DFT results

An In atom (bonded to 5 O; 3.77 Å from the defect) at an O vacancy holding one H (charge +1; as H on metal; the missing O was bonded to 4 In; nearest metals In at 2.2 Å, In at 2.3 Å, In at 2.4 Å, In at 2.5 Å and In at 3.7 Å) in amorphous indium-gallium oxide (1:1 In:Ga) was studied in HSE06 on r²SCAN geometries (remark: such values missed their lab check, which had only other elements; a learned potential made the glass), where its quadrupole coupling C_Q of ¹¹⁵In equals -172 MHz. An In atom (bonded to 6 O; 2.62 Å from the defect) at interstitial H (charge +1; as a hydroxyl; nearest metals Zn at 2.3 Å, Zn at 2.5 Å, Zn at 2.5 Å, In at 2.6 Å and In at 2.7 Å) in a-In–Ga–Zn–O with cation ratio In:Ga:Zn = 3:1:2 was studied in HSE06 on r²SCAN geometries (remark: such values missed their lab check, which had only other elements; a learned potential made the glass), where its quadrupole coupling C_Q of ¹¹⁵In equals -141 MHz. Within HSE06 on r²SCAN geometries, an In atom (bonded to 6 O at 2.13 to 2.36 Å) in a-In–Ga–Zn–O with cation ratio In:Ga:Zn = 2:1:2 (quenched, defect-free, sample ID 2) (remark: such values missed their lab check, which had only other elements; a learned potential made the glass) is found to have a quadrupole coupling C_Q of ¹¹⁵In of 160 MHz. An In atom (bonded to 5 O at 2.08 to 2.32 Å) in a-In–Ga–Zn–O with cation ratio In:Ga:Zn = 10:1:1 (quenched, defect-free, sample ID 1) was studied in HSE06 on r²SCAN geometries (remark: such values missed their lab check, which had only other elements; a learned potential made the glass), where its quadrupole coupling C_Q of ¹¹⁵In equals -157 MHz. Within HSE06 on r²SCAN geometries, an In atom (bonded to 5 O; 3.83 Å from the defect) at an O vacancy holding two H (charge +2; as one H on metal and a hydroxyl; the missing O was bonded to 4 Zn; nearest metals Zn at 2.0 Å, Zn at 2.3 Å, Zn at 2.3 Å, Zn at 2.3 Å and Zn at 3.5 Å) in a-In–Ga–Zn–O with cation ratio In:Ga:Zn = 1:1:4 (remark: such values missed their lab check, which had only other elements; a learned potential made the glass) is found to have a quadrupole coupling C_Q of ¹¹⁵In of 147 MHz. An In atom (bonded to 5 O; 3.95 Å from the defect) at an O vacancy (charge +2; the missing O was bonded to 2 In and 2 Zn; nearest metals Zn at 2.3 Å, In at 2.5 Å, Zn at 3.1 Å, Ga at 3.3 Å and In at 3.3 Å) in amorphous InGaZnO4 of low density (5.24 g/cm³) was studied in HSE06 on r²SCAN geometries (remark: such values missed their lab check, which had only other elements; a learned potential made the glass; the sign means little, as η is near 1), where its quadrupole coupling C_Q of ¹¹⁵In equals 236 MHz. An In atom (bonded to 6 O at 2.10 to 2.45 Å) in a-In–Ga–Zn–O with cation ratio In:Ga:Zn = 3:2:1 (quenched, defect-free, sample ID 2) was studied in HSE06 on r²SCAN geometries (remark: such values missed their lab check, which had only other elements; a learned potential made the glass), where its quadrupole coupling C_Q of ¹¹⁵In equals -257 MHz. An In atom (bonded to 5 O at 2.09 to 2.20 Å) in amorphous indium-gallium oxide (3:1 In:Ga) (quenched, defect-free, sample ID 3) was studied in HSE06 on r²SCAN geometries (remark: such values missed their lab check, which had only other elements; a learned potential made the glass; the sign means little, as η is near 1), where its quadrupole coupling C_Q of ¹¹⁵In equals 106 MHz. Within r2SCAN meta-GGA, an In atom (neighbours O at 2.12, 2.12, 2.22, 2.23 and 2.41 Å; H at 1.78 Å; nearest metal Ga at 3.33 Å; 1.78 Å from the defect) at an O vacancy holding two H (charge 0; as two H on metals; the missing O was bonded to 3 In; nearest metals In at 2.0 Å, In at 2.2 Å, In at 2.3 Å, Ga at 3.0 Å and Zn at 3.1 Å) in amorphous In-Ga-Zn oxide (In:Ga:Zn = 4:2:3) (remark: such values missed their lab check, which had only other elements; a learned potential made the glass) is found to have a quadrupole coupling C_Q of ¹¹⁵In of 278 MHz and a field-gradient asymmetry η of 0.86. An In atom (bonded to 5 O at 2.07 to 2.27 Å) (the higher in coupling of 2 such) in amorphous indium-zinc oxide (5:1 In:Zn) (quenched, defect-free, sample ID 2) was studied in HSE06 on r²SCAN geometries (remark: such values missed their lab check, which had only other elements; a learned potential made the glass), where its quadrupole coupling C_Q of ¹¹⁵In equals 291 MHz. Within r2SCAN meta-GGA, an In atom (bonded to 6 O at 2.16 to 2.30 Å) in a-In–Ga–Zn–O with cation ratio In:Ga:Zn = 1:3:2 (quenched, defect-free, sample ID 1) (remark: such values missed their lab check, which had only other elements; a learned potential made the glass) is found to have a quadrupole coupling C_Q of ¹¹⁵In of 122 MHz and a field-gradient asymmetry η of 0.24. Within r2SCAN meta-GGA, an In atom (bonded to 5 O and 1 H; to 6 O without the defect; 1.97 Å from the defect) at interstitial H (charge -1; as H on metal; nearest metals Zn at 1.7 Å, In at 2.0 Å, In at 3.0 Å, Zn at 3.1 Å and In at 3.5 Å) in a-In–Ga–Zn–O with cation ratio In:Ga:Zn = 5:1:3 (remark: such values missed their lab check, which had only other elements; a learned potential made the glass; usually not the lowest form at this charge) is found to have a quadrupole coupling C_Q of ¹¹⁵In of -225 MHz and a field-gradient asymmetry η of 0.28.